Simulation summary

AgBa2Ir3Sn4 [P-4m2], neutral missing Ba atom, supercell of 30 atoms by GGA-PBEsol => average DOS within approximately ±0.4 eV of the Fermi level 0.671 states/eV per atom
AsRhV [Pnma] by r²SCAN => average DOS within approximately ±0.4 eV of the Fermi level 0.678 states/eV per atom, spin polarization P close to the Fermi level 19.45 %, largest on-site spin moment 1.650 μB
Al12Nb2TiW [Cmm2], neutral missing Nb atom (site 1 of 2), supercell of 48 atoms by r²SCAN => average DOS within approximately ±0.4 eV of the Fermi level 0.239 states/eV per atom
YScIrNi [F-43m], neutral Ir-on-Y antisite, 32-atom cell by GGA-PBEsol => average DOS within approximately ±0.4 eV of the Fermi level 0.642 states/eV per atom
HfN3NbTi [P3m1], B replacing N (next to 3 Hf and 3 Nb), 1 in every 27 substituted by HSE (remark: doubtful: the result may have an error that comes from the set-up or the analysis) => average DOS within approximately ±0.4 eV of the Fermi level 0.274 states/eV per atom
In8Sn3Sr3 [C2/m], neutral missing Sn atom (10-fold site), supercell of 28 atoms by rev-vdW-DF2 => average DOS within approximately ±0.4 eV of the Fermi level 0.418 states/eV per atom
Ge2Ta [P3212] by HSE => average DOS within approximately ±0.4 eV of the Fermi level 0.267 states/eV per atom
C2Hf4InMg [P-6m2], Hg replacing In, 1 in every 4 substituted by r²SCAN => average DOS within approximately ±0.4 eV of the Fermi level 0.464 states/eV per atom
Co6FeP4 [P-6m2] by r²SCAN (remark: not the ground state) => average DOS within approximately ±0.4 eV of the Fermi level 0.581 states/eV per atom, spin polarization P close to the Fermi level -39.70 %, largest on-site spin moment 3.015 μB
HfNbN2 [P-6m2], Ta substituting for Nb (site 1 of 2), 1 in 12 by GGA-PBEsol => average DOS within approximately ±0.4 eV of the Fermi level 0.305 states/eV per atom
C4MoTi2V [R3m], Hf replacing Ti (site 1 of 2), 1 in every 8 substituted by GGA-PBEsol (remark: doubtful: the cells may differ in a second way, such as a distortion that only some of them made, so their differences needn't come from the stated change) => average DOS within approximately ±0.4 eV of the Fermi level 0.367 states/eV per atom
Ca2Cu9Y [C2/m], neutral missing Cu atom (site 2 of 3), supercell of 36 atoms by r2SCAN+SOC => average DOS within approximately ±0.4 eV of the Fermi level 0.503 states/eV per atom
Ca2CuPd2 [C2/m], Pt replacing Pd, 1 in every 12 substituted by HSE03 => average DOS within approximately ±0.4 eV of the Fermi level 0.295 states/eV per atom
Al5CuMn4 [P4/mmm] by N12 => average DOS within approximately ±0.4 eV of the Fermi level 0.571 states/eV per atom, spin polarization P close to the Fermi level -29.01 %, largest on-site spin moment 2.244 μB
Y5Sb3 [P63/mcm], neutral Y vacancy (15-fold site), 32-atom cell by r2SCAN+SOC => average DOS within approximately ±0.4 eV of the Fermi level 0.753 states/eV per atom
Al2C4Ta3Zr3 [P3m1], Sn replacing Al (next to 6 Al, 3 Ta and 3 Zr), 1 in every 6 substituted by WC => average DOS within approximately ±0.4 eV of the Fermi level 0.311 states/eV per atom
Ba4Cu3 [C2/m] by r2SCAN+SOC => average DOS within approximately ±0.4 eV of the Fermi level 0.826 states/eV per atom
Al2Cu4NiTi [Pmmm], biaxially strained by +1% in the (010) plane (tetragonal {100}) by LDA+SOC => average DOS within approximately ±0.4 eV of the Fermi level 0.583 states/eV per atom
AgHfRh2 [P4/mmm], neutral missing Ag atom, supercell of 32 atoms by r²SCAN => average DOS within approximately ±0.4 eV of the Fermi level 0.856 states/eV per atom
Ni3In [Pm-3m] by HSE => average DOS within approximately ±0.4 eV of the Fermi level 0.330 states/eV per atom, spin polarization P close to the Fermi level -17.77 %, largest on-site spin moment 0.570 μB
Au2Bi3 [P63/mmc], Ag replacing Au, 1 in every 12 substituted by r2SCAN+SOC => average DOS within approximately ±0.4 eV of the Fermi level 0.412 states/eV per atom
Te2Ti3 [I4/mmm], neutral Te-on-Ti antisite defect (9-fold site), supercell of 45 atoms by rVV10 => average DOS within approximately ±0.4 eV of the Fermi level 0.842 states/eV per atom
PdSr4Zn3 [Pmm2], neutral missing Zn atom (site 1 of 3), supercell of 32 atoms by HSE => average DOS within approximately ±0.4 eV of the Fermi level 0.580 states/eV per atom
YPd4Au3 [Pmma], Ag substituting for Au (site 2 of 3), 1 in 12 by r²SCAN => average DOS within approximately ±0.4 eV of the Fermi level 0.310 states/eV per atom
V7Ru [Im-3m], neutral Ru vacancy, 32-atom cell by r²SCAN => average DOS within approximately ±0.4 eV of the Fermi level 1.301 states/eV per atom
AlCuMg14 [P-6m2], neutral Al self-interstitial, supercell of 48 atoms by AM05 => average DOS within approximately ±0.4 eV of the Fermi level 0.386 states/eV per atom
As2PdY2 [P63mc] by HSE => average DOS within approximately ±0.4 eV of the Fermi level 0.123 states/eV per atom
Ag2CuSbS4 [I-42m], Te substituting for S, 1 in 16 by HSE => average DOS within approximately ±0.4 eV of the Fermi level 0.014 states/eV per atom
C4Nb2TaV [P4/mmm], Hf replacing Nb, 1 in every 8 substituted by GGA-PBEsol (remark: doubtful: the cells may differ in a second way, such as a distortion that only some of them made, so their differences needn't come from the stated change) => average DOS within approximately ±0.4 eV of the Fermi level 0.436 states/eV per atom
Cu2SnTe3 [Cm], Bi replacing Cu, 1 in every 10 substituted by LDA => average DOS within approximately ±0.4 eV of the Fermi level 0.330 states/eV per atom
Al2Co2IrMn2Pt [P-4m2], Zn replacing Ir, 1 in every 4 substituted by GGA-PBEsol => average DOS within approximately ±0.4 eV of the Fermi level 0.430 states/eV per atom, spin polarization P close to the Fermi level 56.14 %, total spin magnetic moment of the cell 35 μB, largest on-site spin moment 3.128 μB
CGe6Si3 [I-4m2], Sn replacing C, 1 in every 5 substituted by LDA => average DOS within approximately ±0.4 eV of the Fermi level 0.056 states/eV per atom